r2SCAN+rVV10 run on trigonal In₄Al₂N₃Sb₃ (P3m1) finished: DOS within ~0.4 eV of EF = 0.332 states/eV per atom
DFT-PBEsol run on monoclinic ordered Al₀.₂₅In₀.₇₅S (Pm) finished: unit-cell edge length a = 4.457 Å, unit-cell edge length b = 3.848 Å, cell length c = 10.45 Å, density ρ = 4.631 g/cm3, nearest-neighbor distance averaged over all atoms = 2.443 Å
vdW-DF2 run on monoclinic ordered W₀.₂₅Mo₀.₇₅S₀.₂₅Se₁.₇₅ (Pm) finished: formation energy from the elements = -0.6 eV per atom
vdW-DF2 run on monoclinic AuCuSnTe₃ (P2₁/m), lattice fixed to that of AgCuSnTe₃ finished: calculated bandgap energy = 0.0 eV
DFT-PBEsol run on Pt4Ag2InGa (P4/mmm) finished: formation energy from the elements = -0.3 eV per atom
DFT (r2SCAN) run on monoclinic Rb₂PbHfSe₄ (P2/m) finished: hole effective mass (harmonic mean over directions) = 0.388 m_0, Hill-averaged shear modulus GH = 23.00 GPa, VRH Young's modulus = 57.42 GPa, Poisson's ratio from the Hill-averaged bulk and shear moduli = 0.248, vL (polycrystal) = 3.400 km s⁻¹
HISS+SOC run on hexagonal ZrPdSi (P-62m) finished: calculated bandgap energy = 0.0 eV
SevenNet-0 (machine-learned potential) run on Ba2PbMoO6 (C2/m) (remark: without LO-TO splitting) finished: highest phonon wavenumber at q = 0 (without LO–TO splitting) = 716 cm-1
DFT (r2SCAN) run on monoclinic Y₅Se₇ (C2/m), lattice fixed to that of Y₅S₇ finished: DOS within ~0.4 eV of EF = 0.190 states/eV per atom
DFT-PBEsol run on monoclinic W₅Cu (C2/m) finished: formation energy from the elements = 0.4 eV per atom
hybrid DFT (HSE06) run on Co2Cu3Pt3 (Pm) finished: magnetic moment = 0.6 μB per atom
rev-vdW-DF2 run on trigonal ordered ZrPtSe₃.₅Te₀.₅ (P3m1) finished: calculated bandgap energy = 0.0 eV
hybrid DFT (HSE06) run on monoclinic FeNi₂Se₄ (C2/m), spin-parallel state finished: maximum local spin moment = 2.788 μ_B
DFT (r2SCAN) run on orthorhombic Ba₂SnAs₂ (Immm) finished: formation energy from the elements = -1.0 eV per atom
rVV10 run on triclinic C₇H₈O₂Te (P-1), P = 1 GPa finished: electron effective mass m* = 1.94 m_0
mTASK run on brownmillerite Ba₂In₂O₅ (remark: doubtful) finished: hole effective mass (harmonic mean over directions) = 0.701 m_0